Calculated properties

When Cl on O's site next to Ga on Zr's site in monoclinic ZrO2 (space group P21/c) (charge -1, spin 1/2, on the O site with 3 Zr at a mean 2.09 Å, about C1 symmetry, nucleus: Zr with 7 O at 2.07 to 2.27 Å, 3.18 Å from the atom with the most spin) is calculated with r2SCAN on HSE06 geometries (remark: hardly checked against measurements for such a metal; this charge is never the stable one; much of the isotropic part may be the PAW potential's error; the isotropic part is numerically unsure by about 3 MHz; the orbital term is left out, and may be large; the isotropic part lacks core polarization; in a test radical the isotropic part was over 25% off the all-electron value), the isotropic ⁹¹Zr hyperfine coupling a is 27.7 MHz.